DFT results

Calculations on InV3O8 (space group P1) with hybrid DFT (HSE06) yield a largest magnitude of the magnetisation integrated over one V-centred atomic sphere of 0.80 μ_B and a largest magnitude of the magnetisation integrated over one O-centred atomic sphere of 0.10 μ_B.
Calculations on Y2AlVO6 (space group P21/c) with hybrid DFT (HSE06) yield a largest magnitude of the magnetisation integrated over one V-centred atomic sphere of 1.50 μ_B.
Calculations on monoclinic BaMnP2O7 (space group P21/c) with hybrid DFT (HSE06) yield a largest magnitude of the magnetisation integrated over one Mn-centred atomic sphere of 4.19 μ_B.
Calculations on orthorhombic CaBiMn2O6 (space group Pmn21) with hybrid DFT (HSE06) yield a largest magnitude of the magnetisation integrated over one Mn-centred atomic sphere of 3.16 μ_B.
Calculations on tetragonal VO2 (vanadium dioxide) (space group I4/m) with hybrid DFT (HSE06) yield a largest magnitude of the magnetisation integrated over one V-centred atomic sphere of 0.79 μ_B.
With hybrid DFT (HSE06), we obtain for tetragonal CoFeAlO4 (space group P4122) a largest magnitude of the magnetisation integrated over one Fe-centred atomic sphere of 4.04 μ_B, a largest magnitude of the magnetisation integrated over one Co-centred atomic sphere of 2.50 μ_B and a largest magnitude of the magnetisation integrated over one O-centred atomic sphere of 0.15 μ_B.
With hybrid DFT (HSE06), we obtain for perovskite ferrous titanate a largest magnitude of the magnetisation integrated over one Fe-centred atomic sphere of 3.43 μ_B. When FeTiO3 (ilmenite, R-3) is measured, the ordered moment is 4 μB (for Fe).
With hybrid DFT (HSE06), we obtain for triclinic C10H8AgN2O10V4 (space group P-1) a largest magnitude of the magnetisation integrated over one V-centred atomic sphere of 0.28 μ_B and a largest magnitude of the magnetisation integrated over one O-centred atomic sphere of 0.10 μ_B.
With hybrid DFT (HSE06), we obtain for rhombohedral KNa2CrBr6 (space group R3) a largest magnitude of the magnetisation integrated over one Cr-centred atomic sphere of 2.94 μ_B.
Calculations on monoclinic MnInCl6 (space group C2) with hybrid DFT (HSE06) yield a largest magnitude of the magnetisation integrated over one Mn-centred atomic sphere of 3.74 μ_B.
Calculations on MgNi2F6 (space group P-31m) with hybrid DFT (HSE06) yield a largest magnitude of the magnetisation integrated over one Ni-centred atomic sphere of 1.76 μ_B.
With hybrid DFT (HSE06), we obtain for trigonal LiPbUCl6 (space group P-31c) a largest magnitude of the magnetisation integrated over one U-centred atomic sphere of 2.71 μ_B.